Simulation summary

| Compound | System | Method | Result |
|---|---|---|---|
| the product complex of the gas-phase abstraction WBr5 + CH3 → WBr4 + CH3Br | triplet | ωB97X-D3(BJ) | W-Br distance (bond that the reaction breaks) 2.71 Å; W-Br Mayer bond order (bond that the reaction breaks) 0.42; C-Br distance (bond that the reaction forms) 1.93 Å; C-Br Mayer bond order (bond that the reaction forms) 0.97 |
| gas-phase reaction between WBr₅ and SiH₃ yielding WBr₄ and SiH₃Br by abstraction | - | ωB97X-D3(BJ) | W-Br distance (reacting bond in the first reactant) 2.39 Å; W-Br Mayer bond order (reacting bond in the first reactant) 1.20; Hirshfeld charge on the W in the first reactant 0.39 e |
| gaseous WBr | - | PBE0-D3(BJ) | W-Br distance (centre to ligand) 2.409 Å; intrinsic atomic orbital charge on the central W 0.39 e; Bader charge on the central W 0.54 e |